| Compound | Space group | Theory | Result |
|---|---|---|---|
| barium orthostannate (Ba2SnO4) | Ama2 | SevenNet-0 (machine-learned potential) | G_VRH 20.27 GPa; Young's modulus (Voigt–Reuss–Hill average) 53.64 GPa; maximum zone-centre vibrational frequency of the computational cell 618.5 1/cm; Voigt-Reuss-Hill Poisson ratio ν_VRH 0.323; isotropic aggregate VP 3.814 km s⁻¹; shear sound speed (polycrystalline) 1.950 km s⁻¹ |
| CoZn3Te4O12 | P-1 | GGA-PBEsol | G_VRH 50.43 GPa; Young's modulus (Voigt–Reuss–Hill average) 130.9 GPa; maximum zone-centre vibrational frequency of the computational cell 656.9 1/cm; highest spin moment of any atom 2.481 μB; enthalpy of mixing ΔH_mix from the Pnma end members CoTeO3 and ZnTeO3 1.576 meV/atom; Voigt-Reuss-Hill Poisson ratio ν_VRH 0.298 |
| Nb3ScYC4 | Cm | PET-OMAD-S (machine-learned potential) | G_VRH 110.7 GPa; Young's modulus (Voigt–Reuss–Hill average) 273.7 GPa; maximum zone-centre vibrational frequency of the computational cell 656.6 1/cm; enthalpy of mixing ΔH_mix from the C2/m end members Sc2Nb3C4 and Y2Nb3C4 8.988 meV/atom; Voigt-Reuss-Hill Poisson ratio ν_VRH 0.236; isotropic aggregate VP 7.074 km s⁻¹ |
| CaCsHF2 | P4/mmm | DFT-LDA | G_VRH 30.62 GPa; Young's modulus (Voigt–Reuss–Hill average) 76.06 GPa; elastic modulus C11 125.6 GPa; elastic modulus C12 30.04 GPa; elastic modulus C13 18.82 GPa; elastic modulus C33 73.50 GPa |